Computed values

1. gaseous AlMe2(dmae)⁺, doublet, cation of: (2-dimethylaminoethoxo)dimethylaluminium: ωB97X-D3(BJ) max. bond angle C-Al-N 119 degrees, C-Al-O bond angle (min.) 101 degrees, max. bond angle C-Al-O 136 degrees, N–Al–O interatomic angle 92 degrees
2. gaseous AlMe3(NH3)⁺, doublet, cation of: amminetrimethylaluminium: ωB97X-D3(BJ) max. bond angle C-Al-N 107 degrees